Q: What does r²SCAN give for MgNiRuSn (F-43m, cubic)?
A: The absorptive part of the interband relative permittivity at 0.5 eV is 49, the absorptive part of the interband relative permittivity at 0.75 eV is 32, the absorptive part of the interband relative permittivity at 1 eV is 26, the absorptive part of the interband relative permittivity at 1.25 eV is 22, the absorptive part of the interband relative permittivity at 1.5 eV is 18 and the absorptive part of the interband relative permittivity at 2 eV is 13.

Q: What does r²SCAN give for LaMgCoAl2 (P4/mmm)?
A: The absorptive part of the interband relative permittivity at 0.5 eV is 26, the absorptive part of the interband relative permittivity at 0.75 eV is 24, the absorptive part of the interband relative permittivity at 1 eV is 23, the absorptive part of the interband relative permittivity at 1.25 eV is 21, the absorptive part of the interband relative permittivity at 1.5 eV is 19 and the absorptive part of the interband relative permittivity at 2 eV is 20.

Q: What does r²SCAN give for Na3Pd3In2 (P-62m, hexagonal)?
A: The absorptive part of the interband relative permittivity at 0.5 eV is 46, the absorptive part of the interband relative permittivity at 0.75 eV is 33, the absorptive part of the interband relative permittivity at 1 eV is 28, the absorptive part of the interband relative permittivity at 1.25 eV is 16, the absorptive part of the interband relative permittivity at 1.5 eV is 10 and the absorptive part of the interband relative permittivity at 2 eV is 11.

Q: What does r²SCAN give for Y2CoAuAl4 (Amm2, orthorhombic)?
A: The absorptive part of the interband relative permittivity at 3 eV is 12 and the absorptive part of the interband relative permittivity at 5 eV is 8.9.